AgF (P63/mmc), neutral F vacancy, 36-atom cell, F-rich by r²SCAN => formation enthalpy 2.78 eV
Y-In compound YIn₃ (C2/m), neutral Vac_Y center (site 2 of 2), supercell size: 36 atoms, chemical potential limit: In-rich by GGA-PBEsol => formation enthalpy 0.35 eV
Rh-Co compound Rh₃Co₇ (Amm2), (110) surface plane, t_film = 7.8 Å by GAM (remark: doubtful: it includes the strain energy of another functional's geometry) => surface energy per unit area 2.32 J/m²
magnesium scandium iridium boride Mg₂Sc₂Ir₄B (I4/mmm), (101) surface plane, t_film = 9.4 Å by SevenNet-0 (machine-learned potential) => surface energy per unit area 1.35 J/m²
LaPd4Sn2 (P42/mnm), (001) surface, 4.2 Å film by r²SCAN => average nearest-neighbor distance 2.666 angstrom, slab thickness between the outermost nuclei 3.153 angstrom, shortest interatomic distance d_min 2.619 angstrom
A15 trichromium silicide, Sn_Si center, on 1 of 8 sublattice sites by GGA-PBEsol => electronic density of states near the Fermi level (within about 0.4 eV) 0.707 states/eV per atom
Ti-Ta-Ni-Al compound Ti₂TaNi₂Al₅ (P4/mbm), neutral Ta_Ni center, 40-atom supercell, referenced to the pure elements by GGA-PBEsol => formation enthalpy 2.72 eV
magnesium lanthanum platinum oxide MgLa₂PtO₆ (P2₁/c), (010) surface plane, t_film = 8.5 Å by HSE => electron affinity χ 4.08 eV
Ca-In-Ga compound CaIn₆Ga (P4/mmm), neutral Vac_In center (site 1 of 2), 32-atom host supercell by r²SCAN => mean outward relaxation of the nearest neighbours around the defect -0.070 angstrom, largest displacement magnitude among host-lattice atoms 0.381 angstrom
Y-Sc-Pd compound YSc₄Pd₅ (P4/mmm), (110) surface plane, t_film = 4.7 Å by GGA-PBEsol => electronic density of states near the Fermi level (within about 0.2 eV) 0.819 states/eV per atom
SrFeN2 (P21/c), (010) surface, 15.3 Å film by r²SCAN => average nearest-neighbor distance 1.936 angstrom, slab thickness between the outermost nuclei 14.00 angstrom, shortest interatomic distance d_min 1.634 angstrom
La-Ni-Cu-Al compound LaNiCuAl₂ (P4/nmm), (100) surface plane, t_film = 6.3 Å by SevenNet-0 (machine-learned potential) => surface energy per unit area 1.06 J/m²
CuIn4 (P4/nbm), (001) surface, 11.5 Å film by HSEsol => work function φ 3.93 eV
Ca-La-Pd-Cu compound CaLaPdCu (F4̄3m), Sr_La center, on 1 of 8 sublattice sites by HISS => electronic density of states near the Fermi level (within about 0.4 eV) 0.531 states/eV per atom
ordered GaAs₀.₆₂₅Sb₀.₃₇₅ (Pmm2), neutral As_Ga center (site 1 of 6), 32-atom host supercell by HSE => calculated gap between the highest occupied and lowest unoccupied levels 0.000 eV
tantalum vanadium oxide Ta₂VO₆ (C2/m), (010) surface plane, t_film = 7.4 Å by GGA-PBEsol (remark: doubtful: two programs disagree under PBEsol) => net magnetic moment μ 0.33 μB/atom
Ge₂O₅Sr (C2/c), Ga_Ge center (6-fold site), on 1 of 8 sublattice sites by r²SCAN => substitution energy 1.25 eV
Ca-Ag-Zn-Ga compound CaAg₄ZnGa₂ (R3̄m), (101̄0) surface plane, t_film = 5.1 Å by r²SCAN => work function φ 3.82 eV
zirconium zinc antimonide Zr₄ZnSb (P4/mcc), (101) surface plane, t_film = 4.3 Å by SG4 (remark: doubtful: it includes the strain energy of another functional's geometry) => surface energy per unit area 1.58 J/m²
titanium gallium carbide Ti₆Ga₂C (P6̄2m), Ta_Ti center (14-fold site), on 1 of 18 sublattice sites by LDA (remark: doubtful: it includes the strain energy of another functional's geometry) => substitution energy 0.33 eV
tantalum ruthenium phosphide TaRuP (Pnma), neutral P_Ru center, 24-atom host supercell by GGA-PBEsol => electronic density of states near the Fermi level (within about 0.4 eV) 0.464 states/eV per atom
Al6C3N2 (R-3m), Ti substituting for Al (next to 1 N), 1 in 24 by GGA-PBEsol (remark: doubtful) => total magnetization of the cell 0.143 μ_B, maximum spin magnetic moment on a single atom 0.081 μ_B
calcium molybdenum oxide CaMo₂O₆ (C2/m) by r²SCAN => mean atomic volume 15.4 Å3/atom
sodium lithium zinc selenide NaLiZnSe₂ (C2/m) by SevenNet-l3i5 (machine-learned potential) => mean atomic volume 22.9 Å3/atom